- Rb3Tl3PbCl8 (R-3m): r2SCAN+rVV10 m*_DOS (electrons) 0.60 m_0, effective density of states at the conduction band edge at 300 K 1.2e+19 cm^-3, energy difference between the first and second conduction bands 0.51 eV, hole effective mass m_h* 10 m_0, hole density-of-states effective mass 17 m_0, N_v at 300 K 1.8e+21 cm^-3
- As2Cs4MnS8 (P-1, no. 2): r2SCAN+rVV10 modulus of elasticity in shear 8.8 GPa, modulus of elasticity in tension 22.8 GPa, Poisson ratio 0.29, density 3.57 g cm⁻³, inverse volume compressibility 17.4 GPa, universal anisotropy index A^U 0.67
- Y2Pt3ZnSi4 (P-4m2): r²SCAN Im ε_inter at ħω = 0.5 eV 59, Im ε_inter at ħω = 0.75 eV 33, Im ε_inter at ħω = 1 eV 19, Im ε_inter at ħω = 1.25 eV 15, Im ε_inter at ħω = 1.5 eV 14, Im ε_inter at ħω = 2 eV 11
- C15 Co2Ti (Fd-3m, no. 227): r²SCAN net magnetic moment μ 0.69 μ_B/atom
- Rb3KNa2Bi2 (P3m1): r2SCAN+rVV10 effective mass of electrons in the (001) plane 0.10 m_0, electron mass parallel to the c-axis 0.15 m_0
- Ca3P2Pd (Pnma, no. 62): r2SCAN shifted to the HSE06 gap calculated E_onset − E_g 0.16 eV, direct optical absorption onset E_onset at 10 μm⁻¹ 1.76 eV, α at 589 nm (direct transitions only) 23 per μm, photovoltaic efficiency limit of a 0.5 μm film from direct optical transitions 21.0 %
- lanthanum oxynitrate (LaO(NO3)) (Pmmn, no. 59): r2SCAN shifted to the HSE06 gap refractive index along the a axis at 589 nm 1.78, refractive index n along [010] at λ = 589 nm 1.97, n (E ∥ c, λ = 589 nm) 1.98
- C10H12CoNO7P (P-1, no. 2): r2SCAN+rVV10 elastic stiffness constant C44 20.3 GPa, elastic stiffness constant C55 12.0 GPa, elastic stiffness constant C66 17.1 GPa, elastic stiffness constant C14 -3.9 GPa, elastic stiffness constant C15 4.1 GPa, elastic stiffness constant C16 0.1 GPa